1,1,1,5,5,5-hexafluoro-4-hydroxypent-3-en-2-one on clean GaN(10-10), coverage 1.01 per nm², reacted: split into C5HO2F6 (on Ga and N) and H (on N), 1 O-H bond opened by rev-vdW-DF2//r2SCAN+rVV10 (remark: not checked against measurements; other products may be lower) → reactive adsorption energy from the gas (negative if exothermic) -3.57 eV
SiMe3Cl adsorbed on hydroxylated monoclinic ZrO2(-111), with 2.3 terminal OH, 2.3 bridging OH and 2.3 H2O per nm², coverage 0.75 per nm², reacted: split into SiC3H9 (on O) and Cl (on Zr), 1 Si-Cl bond opened by r2SCAN+rVV10 (remark: not checked against measurements; other products may be lower) → reactive adsorption energy from the gas (negative if exothermic) -1.56 eV